Computed values

Calculations on AgPdSc [#63] (+3% shear, axes [010] and [100]) with PET-MAD-S 1.6 (machine-learned potential) (remark: without LO-TO splitting) yield a top optical phonon of 224 cm⁻¹. With DFT-r2SCAN, we obtain for Hg2Zn3CdS5Se [#8] (biaxially strained by +1.2% in the (001) plane) a volume of 23.3 Å³ per atom. With EV93, we obtain for K2NiF4-type ZrBa2O4 ((001) in-plane biaxial strain of -4.5%, no out-of-plane cell relaxation) a mean electronic relative permittivity of 4.436, a long-wavelength refractive index (mean over directions) of 2.106 and a birefringence (extraordinary less ordinary index) of 0.015. With PET-MAD-S 1.6 (machine-learned potential), we obtain for CdHg3SeTe3 [R3m] a shear modulus (Hill average) of 11.23 GPa, a Young's modulus (Hill average) of 30.81 GPa, an elastic constant C11 of 60.87 GPa, an elastic constant C12 of 31.90 GPa, an elastic constant C13 of 27.46 GPa and an elastic constant C33 of 66.56 GPa. Calculations on IrLiTe2 [#164] with BEEF-vdW (remark: doubtful: the differences between the cells may be largely numerical noise or rounding; without LO-TO splitting) yield a top optical phonon of 304 cm⁻¹. Calculations on Cu3IrPt2 [#123] with DFT-r2SCAN yield an energy of formation of 0.00 eV per atom. Calculations on InCo7 [#225] with TM yield a calculated band gap of 0.00 eV. Calculations on InIrRuTi [#216] with PET-OMAD-S (machine-learned potential) yield a longitudinal speed of sound in a polycrystal of 5.288 km/s, a transverse speed of sound in a polycrystal of 2.838 km/s and an elastic Debye temperature of 380.6 K. With DFT-PBEsol, we obtain for GaRu3NbTi [#38] (-1.5% [001] uniaxial strain) a density of states within about 0.2 eV of the Fermi level of 0.209 states/eV per atom, an energy relative to the unstrained cell of 2.803 meV/atom and a uniaxial stress, positive in tension of -4.081 GPa. With OFR2, we obtain for LiBa2 [#140] (constrained to the Ba2Zn lattice) a density of states within about 0.2 eV of the Fermi level of 1.444 states/eV per atom. With SevenNet-l3i5 (machine-learned potential), we obtain for zinc blende CdSe (+3% [110] uniaxial strain) a lowest optical phonon at the zone centre (negative if imaginary) of 156.9 cm⁻¹. With HSE06+BSE, we obtain for ScAg3Cl6 [#148] a binding energy of the lowest direct exciton of 0.664 eV, an energy of the lowest bright exciton of 3.814 eV and a refractive index at 589 nm with excitons of 2.174. Calculations on Ga4NSb2As [#121] with PET-OMat-S (machine-learned potential) yield an energy of formation of -0.08 eV per atom. With optPBE-vdW, we obtain for AlSnSe [#129] an energy of formation of -0.06 eV per atom. With HISS, we obtain for Ti4RuPd [P4/mmm] (-3% biaxial strain in the (001) plane) a volume of 15.1 Å³ per atom. With DFT-r2SCAN, we obtain for AlB2N2P [#119] (under 5 GPa pressure) a lattice constant a of 2.958 Å, a lattice constant c of 12.55 Å, a density of 3.254 g/cm³, a mean distance to the nearest neighbour of 1.760 Å, a shortest distance from P to its first shell of neighbours of 1.894 Å and a longest distance from P to its first shell of neighbours of 1.894 Å. Calculations on AuPdAgLa [#47] with PET-OMAD-S (machine-learned potential) (remark: doubtful: it relaxed to a cell whose proportions differ from the given one's by over 8%; without LO-TO splitting) yield a top optical phonon of 131 cm⁻¹. With r2SCAN+SOC, we obtain for ZnIrBa2N [#123] (+2% [110] uniaxial strain) a density of states within about 0.2 eV of the Fermi level of 0.444 states/eV per atom, an energy relative to the unstrained cell of 1.298 meV/atom and a uniaxial stress, positive in tension of 0.823 GPa. With PET-OMat-S (machine-learned potential), we obtain for IrLa2Te [#166] a volume of 30.5 Å³ per atom. With TPSS, we obtain for TiPt2Ni [I4/mmm] an energy of formation of -0.76 eV per atom. Calculations on ordered Ba0.75Sr0.25Sn2 [#31] with DFT-r2SCAN (remark: doubtful: the gap is so narrow that the bands may be inverted) yield a mean electron mass of 0.26 electron masses. With SevenNet-0 (machine-learned potential), we obtain for SnCdSe2 [#123] (constrained to the CdPbSe2 lattice) (remark: without LO-TO splitting) a top optical phonon of 83 cm⁻¹. Calculations on Ag2CdGeTe4 [I-42m] with PET-MAD-S 1.6+D3(BJ) (machine-learned potential) yield a lowest optical phonon at the zone centre (negative if imaginary) of 30.03 cm⁻¹. With rMS-RPBEl, we obtain for NiTlF6 [#148] a net moment of 0.12 μB per atom. With PET-OMat-S (machine-learned potential), we obtain for Zn4Ni3Rh [#123] (remark: without LO-TO splitting) a top optical phonon of 262 cm⁻¹. Calculations on Heusler FeCo2Ge [Fm-3m] with DFT-r2SCAN yield a density of states within about 0.2 eV of the Fermi level of 0.154 states/eV per atom, a mean Fermi velocity of 9.837 10⁵ m/s, a spin polarisation near the Fermi level of 96.77 % and a largest spin moment on one atom of 3.143 μB. Calculations on InCaNaF6 [#143] with DFT-PBEsol yield a lowest optical phonon at the zone centre (negative if imaginary) of 67.52 cm⁻¹, a mean electronic relative permittivity of 2.551, a long-wavelength refractive index (mean over directions) of 1.597 and a birefringence (extraordinary less ordinary index) of 0.037. With DFT-HSE06, we obtain for Sc5ZrC3 [#8] a density of states within about 0.4 eV of the Fermi level of 0.389 states/eV per atom, a highest zone-centre vibration of the computed cell of 588.6 cm⁻¹ and an energy of mixing from Sc2C and Zr2C in the R-3m structure of 10.69 meV/atom. With optB88-vdW, we obtain for LaPdCuZn [R3m] a volume of 20.6 Å³ per atom. Calculations on Sr3OS2 [P-3m1] with DFT (LDA) yield a lowest optical phonon at the zone centre (negative if imaginary) of 89.61 cm⁻¹. Calculations on TiLi2O3 [#65] with DFT-HSE06 yield a lowest optical phonon at the zone centre (negative if imaginary) of -132.9 cm⁻¹. Calculations on Ge7C [Cm] with GFN1-xTB (tight binding) yield a lowest optical phonon at the zone centre (negative if imaginary) of -114.1 cm⁻¹.